Simulation summary

Within PBEsol, the band of the Hf-O stretch of OH bonded to Hf (mixed with the motion of the slab's own bonds; torsion of OH bonded to Hf; one mode per cell) at the reacting site before the step O-H* + HfCl4 → O-HfCl3* + HCl on hydroxylated (-111) surface of monoclinic HfO2 with 2.3 terminal OH/nm² and 2.3 bridging OH/nm² (1.3 nm² cell) is found to have an avg. bond length (stretching bonds) of 2.049 angstrom.
Within r2SCAN+rVV10, monoclinic P21/c ZrO2 doped with 6.25% Si on the cation sites (clamped to the polar phase's (111) plane at +1% biaxial strain, in its own lowest orientation, one quasi-random Zr30Si2O64 cell) (remark: the monoclinic phase is strongly distorted) is found to have an effective coordination number of silicon of 4.0, an average bond length l_av of Si of 1.665 angstrom, an effective coordination number of zirconium of 6.0, an average bond length l_av of Zr of 2.126 angstrom, an effective coordination number of oxygen of 2.8 and an average bond length l_av of O of 2.071 angstrom.
Within B2GP-PLYP-D3(BJ)//ωB97X-D3(BJ), the gas-phase dissociative electron attachment e⁻ + ZrCl3Br → ZrCl2Br + Cl⁻ (remark: not checked against measurements) is found to have an E_th (thermochemical, 0 K) of 1.43 eV.
Within r2SCAN-D4//PBE0-D3(BJ), the gas-phase reaction SnMe3(NHiPr) → SnMe3(NH2) + propene (remark: not checked against measurements) is found to have an enthalpy of reaction at 298 K of 66.1 kJ/mol.